Calculated properties

Crystal  Symmetry  System  Theory  Remark  Result  observed
Ca4PbTe5  I4/mmm  (100) surface, 9.0 Å film  r2SCAN+rVV10  -  IP 4.71 eV  -
rhombohedral Al2NP  R3m  -  MACE-MPA-0 (machine-learned potential)  -  mean atomic volume 15.2 Å³ per atom  -
hcp elemental barium(0001) surface  P6_3/mmc  t_film = 3.6 Å  DFT-LDA  -  workfunction 2.50 eV  Ba (Im-3m): work function 2.52 eV (approximate, photoelectric threshold)
monoclinic Pt2AuAg8  C2/m  -  optB88-vdW  doubtful: it includes the strain energy of another functional's geometry  formation enthalpy 0.00 eV atom⁻¹  -